Compound & Space group & System & Functional & Result \\
\hline
Ba$_{4}$PtPdBr$_{2}$ & P2/m, No. 10 & neutral Br interstitial (Br$_{\mathrm{i}}$), 32-atom host supercell & r2SCAN+SOC & density of states within about 0.4 eV of the Fermi level 0.495 states/eV per atom \\
Pt$_{3}$Zn$_{2}$ & - & (0001)-cut slab, film thickness ~11 Å, {111}-oriented with respect to the parent cubic axes, Rh in place of the outermost Pt & DFT (PBEsol) & density of states within about 0.2 eV of the Fermi level 0.925 states/eV per atom \\